DFT results

formula, space group, functional, density of states N(E) averaged over approximately EF ± 0.2 eV [states/eV per atom]
Au1 Sn1, "Pm-3m, no. 221", DFT (LDA), 0.415